Calculations on MoWGeSi3 (Cm, monoclinic) with LDA yield a D(E) averaged from about 0.2 eV below to about 0.2 eV above EF of 0.107 states/eV per atom.
Calculations on MoTiSi2 (Pmc2_1, orthorhombic) with RPBE yield a D(E) averaged from about 0.2 eV below to about 0.2 eV above EF of 0.767 states/eV per atom.
Calculations on ordered Ba0.5Sr0.5Ga2 (Pmmm, orthorhombic) with GGA-PBEsol yield a D(E) averaged from about 0.2 eV below to about 0.2 eV above EF of 0.487 states/eV per atom.
With revTPSS, we obtain for CoFe2Ni (P-6m2, hexagonal) a D(E) averaged from about 0.2 eV below to about 0.2 eV above EF of 1.132 states/eV per atom, an average vF of 2.373 10⁵ m/s, a spin polarisation near the Fermi level of -71.48 % and a highest spin magnetic moment among all atomic sites of 2.517 Bohr magnetons.